First-principles data

Crystal, Symmetry, System, Method, Remark, Result
Mg3Pd12Ga, P4/mmm, "neutral N interstitial, 32-atom cell", rev-vdW-DF2, -, mean density of states in a window of roughly ±0.4 eV centred on E_F 0.757 states/eV per atom
Au₃Cu₃Ga(0001) surface, P6₃/m, 11.2 Å thick film, vdW-DF3-opt1, doubtful: it includes the strain energy of another functional's geometry, surface energy γ 1.18 J/m2
In₅GaTeSe₅, Cm, "free-standing 2D crystal, 1-layer-thick film", SCAN, doubtful, ionization potential 5.91 eV
Zr₃Co₂PdAl₃, P31m, "neutral Al-on-Zr antisite defect, 27-atom host supercell", LDA, -, mean density of states in a window of roughly ±0.4 eV centred on E_F 0.635 states/eV per atom